RPBE run on Ti at the Σ3 (111)[11̄0] symmetric tilt grain boundary of bcc W, one solute atom per 0.70 nm² (remark: the same calculation in r2SCAN missed its lab check) finished: solute binding energy at the most stable site relative to a substitutional site in bulk W, negative if bound = 0.10 eV